Simulation summary

Compound  Case  Functional  Remark  Energy of the initial state relative to the neutral dangling bond alone, H2 in the gas and a hole at the valence edge of 4H-SiC [eV]
undercoordinated C atom with three Si neighbours near the interface of 4H-SiC/SiO$_{2}$ on the polar faces of the 4H-SiC  0.8 Å into the 4H-SiC from interface 2, the C face, (000-1), of 4H-SiC against SiO2, total charge +1, reaction: among the atoms of C-H + H in a bond of the channel, a step that breaks C-H and Si-H and forms C-H and C-Si  HSE06 hybrid DFT  one path at one site in one model; the reactants have a lower arrangement; this method missed its lab check  -1.69